Simulation summary

Calculations on K2Au3 (Immm) with r2SCAN yield a formation energy of -0.37 eV per atom.